We ran DFT (LDA) on In2TeS4 (space group C2/m) and found that its lowest zone-centre optic mode frequency (negative when imaginary) is 41.98 cm⁻¹.
When CsLaS2 (space group R-3m) is calculated with SevenNet-0+D3(BJ) (machine-learned potential), the lowest zone-centre optic mode frequency (negative when imaginary) is 53.87 cm⁻¹.
We ran HSE12s on ordered Ge0.375Si0.625 (space group R3m) (+1.6% strain along the [0001] axis, no transverse cell relaxation) and found that its lowest zone-centre optic mode frequency (negative when imaginary) is 67.07 cm⁻¹.
We ran DFT (PBEsol) on SnZrSi2O7 (space group C2) (on the lattice of SnZrGe2O7) and found that its lowest zone-centre optic mode frequency (negative when imaginary) is -38.35 cm⁻¹.
We ran DFT (PBEsol) on LaY2LuO6 (space group P3m1) and found that its lowest zone-centre optic mode frequency (negative when imaginary) is 67.79 cm⁻¹, its direction-averaged optical dielectric constant is 4.666, its mean long-wavelength refractive index is 2.160 and its refractive index difference n_e − n_o is -0.031.
When PbMnO3 (space group R-3) is calculated with PET-OMat-S (machine-learned potential), the lowest zone-centre optic mode frequency (negative when imaginary) is 81.33 cm⁻¹.
We ran DFT (r2SCAN) on Ca2AuO2Br (space group R-3m) and found that its lowest zone-centre optic mode frequency (negative when imaginary) is 72.89 cm⁻¹, its mean κ_lat (T = 300 K) is 4.592 W m⁻¹ K⁻¹, its in-plane (⊥ c) lattice thermal conductivity at 300 K is 5.290 W m⁻¹ K⁻¹, its lattice thermal conductivity κ_L along c at 300 K is 3.194 W m⁻¹ K⁻¹ and its average lattice thermal conductivity of the isotopically pure crystal at 300 K is 4.631 W m⁻¹ K⁻¹.
When PbSnGe4 (space group Imm2) (shear strain of +2.25% between the [010] and [100] directions) is calculated with DFT (r2SCAN), the lowest zone-centre optic mode frequency (negative when imaginary) is 34.78 cm⁻¹.
We ran DFT (r2SCAN) on Zn2Ag2Y (space group I4/mmm) ((110) biaxial strain, ε_∥ = +2.4%, ε_⊥ = 0) and found that its lowest zone-centre optic mode frequency (negative when imaginary) is 82.57 cm⁻¹.
We ran DFT (r2SCAN) on CrPbF6 (space group R-3) and found that its lowest zone-centre optic mode frequency (negative when imaginary) is 76.95 cm⁻¹.
When InGa3Sb4 (space group P-4m2) is calculated with PBEsol+D3(BJ), the lowest zone-centre optic mode frequency (negative when imaginary) is 33.85 cm⁻¹.
When Zn2ScHf (space group Fm-3m) is calculated with hybrid DFT (HSE06), the lowest zone-centre optic mode frequency (negative when imaginary) is 146.6 cm⁻¹.
When WGe5C6 (space group C222) (at 6 GPa) is calculated with DFT (r2SCAN), the lowest zone-centre optic mode frequency (negative when imaginary) is 140.5 cm⁻¹.
When ZrIr2As2 (space group I4/mmm) (on the lattice of ZrCo2As2) is calculated with MACE-MPA-0 (machine-learned potential), the lowest zone-centre optic mode frequency (negative when imaginary) is 102.6 cm⁻¹.
When Sc2InAlN4 (space group P3m1) is calculated with LDA+SOC, the lowest zone-centre optic mode frequency (negative when imaginary) is 85.78 cm⁻¹.
We ran DFT (r2SCAN) on PdPtFeTa (space group I-4m2) (under biaxial strain of +2% in the (001) plane) and found that its lowest zone-centre optic mode frequency (negative when imaginary) is 109.6 cm⁻¹.